First-principles data

| Compound | Space group | Functional | V/N [Å³ per atom] |
|---|---|---|---|
| Ga4NPAs2 | #38 | r2SCAN | 19.0 |